First-principles data

Within r2SCAN, with independent particles, Sc₃TaZn₃ intermetallic in R3m is found to have a film extinction coefficient at 365 nm of 2.29 and a 365 nm refractive index (RI) of the film of 2.15.
LiMgCr4Se8 in F-43m was studied in r2SCAN, with independent particles, where its film extinction coefficient at 365 nm equals 1.35 and its 365 nm refractive index (RI) of the film equals 2.66.
Within r2SCAN with the gap of HSE06, with independent particles, LaSiTe3 in P21/c is found to have a film extinction coefficient at 365 nm of 1.36 and a 365 nm refractive index (RI) of the film of 3.61.
LuHgIn intermetallic in P-62m was studied in r2SCAN, with independent particles, where its film extinction coefficient at 365 nm equals 3.53 and its 365 nm refractive index (RI) of the film equals 2.13.
Within r2SCAN+U with the gap of HSE06, with independent particles, Cu₂VO₃(AsO₄) in Cc is found to have a film extinction coefficient at 365 nm of 0.00 and a 365 nm refractive index (RI) of the film of 2.17.
Pr₂Zn₇Al intermetallic in P-4m2 was studied in r2SCAN, with independent particles, where its film extinction coefficient at 365 nm equals 2.67 and its 365 nm refractive index (RI) of the film equals 2.57.
SmIrSb (samarium iridium antimonide) in Pnma was studied in r2SCAN, with independent particles, where its film extinction coefficient at 365 nm equals 2.02 and its 365 nm refractive index (RI) of the film equals 2.76.
Rh₂VSn intermetallic in I4/mmm was studied in r2SCAN, with independent particles, where its film extinction coefficient at 365 nm equals 3.23 and its 365 nm refractive index (RI) of the film equals 2.86.
Within r2SCAN with the gap of HSE06, with independent particles, LiSrVF₆ (lithium strontium vanadium fluoride) in P-31c is found to have a film extinction coefficient at 365 nm of 0.00 and a 365 nm refractive index (RI) of the film of 1.46.
zinc-blende InN was studied in r2SCAN, with independent particles, where its film extinction coefficient at 365 nm equals 0.57 and its 365 nm refractive index (RI) of the film equals 2.52.
Within r2SCAN, with independent particles, Mg₂Ni₅B₄ (magnesium nickel boride) in C2/m is found to have a film extinction coefficient at 365 nm of 2.27 and a 365 nm refractive index (RI) of the film of 1.94.
Within r2SCAN, with independent particles, VMnCoGa intermetallic in P-43m is found to have a film extinction coefficient at 365 nm of 3.44 and a 365 nm refractive index (RI) of the film of 3.09.